Simulation summary

- InPdPtLa(11-20) surface (P-6m2), 6.9 Å film: DFT (r2SCAN) surface energy σ 1.1 J/m2
- Zn4InPbSi2As8 (Amm2): DFT (r2SCAN) average DOS within approximately ±0.4 eV of the Fermi level 0.299 states/eV per atom, mixing energy relative to Zn₂InSiAs₄ and Zn₂PbSiAs₄ in the I-42m structure -1.410 meV/atom
- InPd₂Zr, (110)-oriented film, about 7 Å thick, with Ga for the outermost In: BLYP (remark: doubtful) average DOS within approximately ±0.2 eV of the Fermi level 0.706 states/eV per atom
- AgLa₂Sr(110) surface (P4mm), 8.0 Å film: r2SCAN+D3(BJ)-ATM+SOC surface energy σ 0.7 J/m2
- Ir₂Yb (Fd-3m), neutral Ir_Yb center, 24-atom cell, Ir-rich: DFT (r2SCAN) defect formation enthalpy ΔHf 2.1 eV
- In₂ZnTi (P4/mmm), Au_Zn center, 1 in 8: DFT-PBEsol average DOS within approximately ±0.4 eV of the Fermi level 0.400 states/eV per atom
- Ni₂Co₂Ru₃Fe (Fmm2): DFT (r2SCAN) (remark: doubtful) volume per atom 12 Å^3/atom
- Mn₂CdBr₆, neutral V_Br center in a sheet, 36-atom cell: HSEsol ionization energy 3.6 eV
- Ti2ZrMoTe8 (P2/m), sheet, 1 layer: r2SCAN+rVV10 (remark: not the ground state) total magnetic moment per atom 0.2 μB/atom
- Al₉NbTi₂(001) surface (Immm), 5.7 Å film: hybrid DFT (HSE06) average DOS within approximately ±0.2 eV of the Fermi level 0.604 states/eV per atom
- ordered MgPb₂S₁.₅Se₁.₅ (P1), As_S center (site 2 of 3), 1 in 6: r2SCAN+SOC (remark: doubtful: it includes the strain energy of another functional's geometry) substitutional energy 1.7 eV
- isoferroplatinum (Pt₃Fe): DFT-PBEsol lattice parameter a 3.856 Å, calculated density 18.56 g/cm3, mean distance to the closest neighbouring atom 2.727 Å, Pt–neighbour distance averaged over the 12 closest atoms 2.727 Å [measured: a = 3.88 Å (L1_2), density = 18.42 g/cm³ (isoferroplatinum, calculated from X-ray cell)]
- Al₅Mn (P-62m), neutral V_Al center (next to 10 Al and 2 Mn), 36-atom cell, Mn-rich: r2SCAN+rVV10 (remark: doubtful: the cell isn't fully relaxed) defect formation enthalpy ΔHf 0.1 eV
- VP2S6 (R3): r2SCAN+rVV10 largest atomic spin magnetic moment 1.361 μB
- Fe2CoNi4 (I4/mmm), (110) surface, 3.5 Å film: PBEsol+DMFT computed energy gap 0.0 eV
- In3Ga2P3Sb2 (F222): GAM volume per atom 28 Å^3/atom
- AlPt₂Y₃Mg₃(10-10) surface (P-62m), 6.4 Å film: HISS+SOC computed energy gap 0.0 eV
- CdFr₂Te₂ (Ibam), Sb_Te center, 1 in 12: vdW-DF2 net magnetic moment of the simulation cell (spin only) 1.006 μB, largest atomic spin magnetic moment 0.266 μB
- ordered Ta₀.₇₅Nb₀.₂₅W₂ (P3m1): vdW-DF3-opt1 average DOS within approximately ±0.4 eV of the Fermi level 0.497 states/eV per atom
- AgBS2 (R3c): DFT-PBEsol lattice parameter a 15.35 Å, lattice parameter c 7.121 Å
- Pt₈Co₇Fe (C2/m), Pd_Pt center (site 4 of 4), 1 in 24: DFT-PBEsol average DOS within approximately ±0.4 eV of the Fermi level 1.125 states/eV per atom, DOS spin polarization near EF -53.50 %, net magnetic moment of the simulation cell (spin only) 56.26 μB, largest atomic spin magnetic moment 2.970 μB
- Li8PtO6 (R-3), N substituting for O, 16.7% N: hybrid DFT (HSE06) lattice parameter a 5.432 Å, lattice parameter c 14.93 Å, mean distance between the dopant and its 7 nearest neighbours 2.087 Å, relative change in volume per atom 2.266 %
- Ge₂Si₅ (I-4m2), Sn_Ge center (site 2 of 2), 25% Sn: hybrid DFT (HSE06) lattice parameter a 3.934 Å, lattice parameter c 39.00 Å, mean distance between the dopant and its 4 nearest neighbours 2.555 Å, relative change in volume per atom 3.409 %
- PtCo₇ (Fm-3m), Cu_Co center (next to 12 Co), 1 in 28: WC average DOS within approximately ±0.4 eV of the Fermi level 1.184 states/eV per atom, DOS spin polarization near EF -64.67 %, net magnetic moment of the simulation cell (spin only) 46.28 μB, largest atomic spin magnetic moment 1.773 μB
- Sb₆TeO₁₂ (R-3): HSE12s computed energy gap 4.2 eV
- Pt2Cu5Zn (Pbam), neutral Zn-on-Cu antisite (site 3 of 3), 32-atom cell: DFT (r2SCAN) average DOS within approximately ±0.4 eV of the Fermi level 0.223 states/eV per atom
- MoYN₃(110) surface (P2₁/m), 6.0 Å film: DFT (LDA) electron affinity χ 4.3 eV
- AlCoTi(100) surface (Cmcm), 7.7 Å film: HSE12 work function Φ 4.2 eV
- NiSn₂F₆ (P-3), free-standing 2D crystal, 2 layers: rVV10 cleaving energy 0.6 J/m2
- BiPdMg₄, (001)-oriented film, about 10 Å thick (on the ordered crystal's own axes), with In for the outermost Mg: hybrid DFT (HSE06) work function Φ 3.9 eV
- La₆AsP₂Te₃ (P-1), neutral V_Te center (site 1 of 2), 36-atom cell: DFT (r2SCAN) mean outward relaxation of the nearest neighbours around the defect -0.002 Å, maximum host-atom displacement 0.041 Å
- CuAg₂Co₂(001) surface (C2/m), 11.0 Å film: DFT-PBEsol average DOS within approximately ±0.2 eV of the Fermi level 1.138 states/eV per atom, DOS spin polarization near EF -72.16 %, largest atomic spin magnetic moment 1.782 μB